Simulation summary

## Sr2HfFeO6 [No. 225], FM ordering
HSEsol results
highest spin magnetic moment among all atomic sites: 1.730 Bohr magnetons